DFT-PBEsol gives Ru2Rh3Pt4 (C2/m) a θD^el of 410.4 K.
optB88-vdW gives I substituting for Se (next to 3 Nb) in NbMo3S4Se4 (P-6m2) (1 in 16) a density of states within about 0.4 eV of the Fermi energy of 0.192 states/eV per atom.
DFT-r2SCAN gives SnSi5C4Ge2 (Pmm2) a unit cell dimension a of 3.396 Å, a b of 3.418 Å and a lattice parameter c of 14.78 Å.
DFT (LDA) predicts that a Hf dopant on an In site in CuInTe2 (I-42d) (1 in every 8 substituted) (remark: doubtful: it includes the strain energy of another functional's geometry) has a substitution energy of 0.8 eV.
DFT-PBEsol gives a (010) surface slab of Mg2CuNiGe2 (approximately 12 Å in thickness, {001}-oriented with respect to the parent tetragonal axes) a WF of 3.7 eV.
r2SCAN+D3(BJ)-ATM+SOC gives a neutral vacancy on the Ti sublattice (site 2 of 2) in ordered Zr0.5Ti1.5N (Amm2) (24-atom supercell, elemental reference states) an E_f of 4.2 eV.
PET-OMat-S (machine-learned potential) gives Tl2SeBr6 (I4/m) a volume of 34 A^3/atom.
DFT-r2SCAN predicts that Hf3Ru4In (C2/m) has a unit cell dimension a of 7.898 Å, a b of 4.559 Å, a lattice parameter c of 7.852 Å, a D_calc of 13.14 g/cm3, an average nearest-neighbor distance of 2.746 Å and an average bond length from Hf to its 8 closest atoms of 2.779 Å.
DFT-r2SCAN gives AsP3 (R3) a Voigt–Reuss–Hill shear modulus of 24.14 GPa, a Young's modulus E in the Hill approximation of 61.16 GPa, an elastic constant C11 of 78.86 GPa, an elastic constant C12 of 27.73 GPa, an elastic constant C13 of 31.48 GPa and an elastic constant C33 of 57.63 GPa.
DFT-HSE06 gives K2Sn3Te5 (C2/m) a computed minimum vertical band gap of 0.615 eV.
DFT-HSE06 predicts that an In dopant on a Ga site (site 2 of 2) in TaRh5Ga4 (P4/mmm) (1 in every 16 substituted) has a density of states within about 0.4 eV of the Fermi energy of 0.280 states/eV per atom.
DFT-r2SCAN gives a Sb dopant on a P site (site 2 of 2) in IrP2 (P2_1/c) (12.5% Sb-doped) a unit cell dimension a of 5.898 Å, a b of 5.922 Å, a lattice parameter c of 5.979 Å, a ⟨d⟩ from the doped site to its 4 NNs of 2.513 Å and a lattice volume change on a per-atom basis of 5.970 %.
DFT-HSE06 gives the (11-20) facet of Fe3Co2Ni (P3m1) (4.9 Å thick layer) (remark: not the ground state) a total magnetic moment per atom of 2.3 Bohr magnetons per atom.
MVS predicts that Ti2NbCo (P4/mmm) has a computed band gap Eg of 0.0 eV.
DFT-PBEsol predicts that the (010) facet of BaV2O6 (C2/m) (5.6 Å thick layer) has an ionization energy of 7.1 eV.
evGW@r2SCAN gives LiBaAs (P-6m2) a computed largest energy gap near the Fermi level of 1.359 eV and a computed E_LUMO − E_HOMO of 1.359 eV.